DFT results

| Compound | Symmetry | System | Method | Remark | Result |
|---|---|---|---|---|---|
| titanium(IV) oxide | P42/mnm, no. 136 | rutile-type structure, in tension along [110], other stresses relaxed | RPBE | the same calculation in r2SCAN missed its lab check; in r2SCAN an instability sets in before the peak | ideal tensile strength (first peak of the true stress) 21.7 GPa |
| (10-11)/[1-210] symmetric tilt GB in hcp Ru | - | pulled along its normal at 0 K with the lateral lattice held, 28-site bicrystal 2.7 Å across at its narrowest with boundaries 14 Å apart, 450 eV cutoff | RPBE | not checked against measurements; usually a few % past an instability | ideal tensile strength (the highest normal stress) 35.6 GPa |
| hafnium(IV) oxide | Pca21, no. 29 | polar orthorhombic structure, axes b < c < a, in tension along [001], other stresses relaxed | DFT (r2SCAN) | this method missed its lab check; the functionals may not fail in the same way | ideal tensile strength (first peak of the true stress) 26.6 GPa; ratio of the ideal strength to the Young's modulus 0.074 |
| molybdenum | Im-3m, no. 229 | ordered alloy formed by replacing 1 out of every 16 Mo atoms with As, neutral Mo15As cell of symmetry Pm-3m, in tension along [100], other stresses relaxed | DFT (r2SCAN) | not checked against measurements; earlier instabilities weren't tested | ideal tensile strength (first peak of the true stress) 24.9 GPa; engineering tensile strain at the peak stress 13.4 %; change in the ideal tensile strength from the pure host's -21.2 % |
| Σ9 (221)/[1-10] symmetric tilt grain boundary in face-centred cubic Ir | - | pulled along its normal at 0 K with the lateral lattice held, 76-site bicrystal 5.4 Å across at its narrowest with boundaries 13 Å apart, 450 eV cutoff | DFT (PBEsol) | not checked against measurements; usually a few % past an instability | ideal tensile strength (the highest normal stress) 35.8 GPa |
| substitutional titanium impurity at the Σ5 (210)[001] symmetric tilt grain boundary in face-centered cubic copper | - | one Ti atom per 0.14 nm² of boundary, pulled along its normal at 0 K with the lateral lattice held, 30-site bicrystal 3.6 Å across at its narrowest with boundaries 12 Å apart | DFT (r2SCAN) | not checked against measurements; usually a few % past an instability | ideal tensile strength (the highest normal stress) 18.6 GPa |
| strontium difluoride | Fm-3m, no. 225 | fluorite-type structure, in tension along [110], other stresses relaxed | DFT (r2SCAN) | this method missed its lab check; in r2SCAN an instability sets in before the peak | ideal tensile strength (first peak of the true stress) 11.6 GPa; ratio of the ideal strength to the Young's modulus 0.130 |
| interstitial B at the Σ9 (221)[1-10] symmetric tilt grain boundary in CsCl-type NiAl | - | one B atom per 0.25 nm² of boundary, pulled along its normal at 0 K with the lateral lattice held, 56-site bicrystal 4.0 Å across at its narrowest with boundaries 14 Å apart | DFT (r2SCAN) | not checked against measurements; a lower structure of the boundary may exist; a rearranged structure's, as it gave way in part first, so it may depend much on the loading steps; usually a few % past an instability | ideal tensile strength (the highest normal stress) 18.6 GPa |
| SiO2 | P41212 | α-cristobalite structure, in tension along [100], other stresses relaxed | HSE06 on r2SCAN geometries | the same calculation in r2SCAN missed its lab check | ideal tensile strength (estimated at r2SCAN's peak strain) 50.8 GPa |
| cobalt monosilicide | P213, no. 198 | B20 structure, in tension along [111], other stresses relaxed | RPBE | the same calculation in r2SCAN missed its lab check | ideal tensile strength (first peak of the true stress) 28.0 GPa |
| wolfram | Im-3m, no. 229 | ordered alloy formed by replacing 1 out of every 16 W atoms with Cr, neutral W15Cr cell of symmetry Pm-3m, in tension along [100], other stresses relaxed | DFT (r2SCAN) | not checked against measurements; run without spin, though a magnetic state lies lower at the highest stress; earlier instabilities weren't tested | ideal tensile strength (first peak of the true stress) 31.5 GPa; engineering tensile strain at the peak stress 15 %; change in the ideal tensile strength from the pure host's -2.5 % |
| zinc monosulfide | P63mc, no. 186 | wurtzite structure, in tension along [0001], other stresses relaxed | RPBE | the same calculation in r2SCAN missed its lab check | ideal tensile strength (first peak of the true stress) 8.55 GPa |
| nickel trialuminide | Pnma, no. 62 | cementite-type structure, axes c < a < b, in tension along [100], other stresses relaxed | DFT (r2SCAN) | this method missed its lab check | ideal tensile strength (first peak of the true stress) 13.3 GPa; ratio of the ideal strength to the Young's modulus 0.080 |
| germanium | Fd-3m, no. 227 | ordered alloy formed by replacing 1 out of every 16 Ge atoms with C, neutral Ge15C cell of symmetry F-43m, in tension along [111], other stresses relaxed | HSE06 on r2SCAN geometries | not checked against measurements; a rough estimate, from a coarse k-mesh; earlier instabilities weren't tested | ideal tensile strength (estimated at r2SCAN's peak strain) 12.8 GPa |
| TiN | Fm-3m | ordered alloy with Cu on 1 of 8 Ti sites, neutral Ti7CuN8 cell of symmetry R3m, in tension along [100], other stresses relaxed | RPBE | not checked against measurements; the cell distorts with no load, and only one orientation of that was followed; earlier instabilities weren't tested; the pure host has one before its peak | ideal tensile strength (first peak of the true stress) 14.8 GPa; engineering tensile strain at the peak stress 8.2 %; change in the ideal tensile strength from the pure host's -47.9 % |
| perfect crystal of fluorite CoSi2 | - | pulled normal to (111) at 0 K with the lateral lattice held and no shear, in its smallest cell, which allows no slip | DFT (r2SCAN) | not checked against measurements; a magnetic state lies lower at the highest stress | ideal tensile strength (the highest normal stress) 39.7 GPa |
| cadmium monosulfide | P63mc, no. 186 | wurtzite structure, in tension along [10-10], other stresses relaxed | DFT (r2SCAN) | this method missed its lab check; the crystal gives way abruptly | ideal tensile strength (first peak of the true stress) 9.42 GPa |
| AlMo3 | Pm-3n, no. 223 | Cr3Si-type structure, in tension along [110], other stresses relaxed | DFT (r2SCAN) | this method missed its lab check | ideal tensile strength (first peak of the true stress) 31.7 GPa; ratio of the ideal strength to the Young's modulus 0.102 |
| (0001) twin boundary in WC-type TaN | - | pulled along its normal at 0 K with the lateral lattice held, 16-site bicrystal 2.9 Å across at its narrowest with boundaries 11 Å apart, 520 eV cutoff | DFT (PBEsol) | not checked against measurements; usually a few % past an instability | ideal tensile strength (the highest normal stress) 85.4 GPa |
| trisilicon tetranitride | P31c, no. 159 | α-Si3N4-type structure, in tension along [2-1-10], other stresses relaxed | DFT (PBEsol) | the same calculation in r2SCAN missed its lab check | ideal tensile strength (first peak of the true stress) 47.3 GPa |